SnCo3Ta2 (space group P63/mmc, #194) was studied in PET-OMat-S (machine-learned potential), where its volume equals 14.4 Å³/atom. Pd2LaCaAs2 (space group P-3m1, #164) was studied in r²SCAN, where its volume equals 21.9 Å³/atom. CoAgF4 (space group Cmmm, #65) was studied in MACE-MPA-0 (machine-learned potential) (remark: not the ground state), where its volume equals 14.7 Å³/atom. RhCu2Se4 (space group P2/m, #10) was studied in r²SCAN, where its volume equals 19.2 Å³/atom.